DFT results

| Crystal | System | Theory | Remark | Result |
|---|---|---|---|---|
| α-cristobalite SiO2(101) with 4.9 single silanols per nm² | Hf atom (in C6H17HfN2; bonded to H and 2 N, and to 2 O of the surface) of the adsorbed product of the step O-Hf(NEtMe)3* + H2 → O-HfH(NEtMe)2* + HNEtMe (earlier: Hf(NEtMe)4 binds at O-H and loses NEtMe as HNEtMe), coverage 0.61 per nm² | HSE06 ΔSCF on r2SCAN+rVV10 geometries | its lab check passed, but had no case like this; its calibration, in a metal, may not carry over; the product may have lower forms; less sure for a transition metal in a compound | core-level Hf 4f7/2 binding energy (from the vacuum level of the adsorbate-free surface, calibrated to one measured line) 20.93 eV |
| BuPO3H2 adsorbed on hydroxylated monoclinic ZrO2(-111), with 4.5 bridging OH per nm² | coverage 0.75 per nm², intact | HSE06-D3//r2SCAN+rVV10 | not checked against measurements; at best metastable, as a reacted form is lower in r2SCAN+rVV10 | adsorption energy (negative if bound) -2.39 eV |